| compound | system | method | theoretical tensile strength [GPa] | tensile strain at maximum stress [%] |
|---|---|---|---|---|
| Ruddlesden–Popper Sr3V2O7 | along: 0 0 1 | r2SCAN meta-GGA | 11.2 | 11 |
| spinel magnesium chromite | along: 1 0 0 | DFT (PBEsol) | 40.6 | 28 |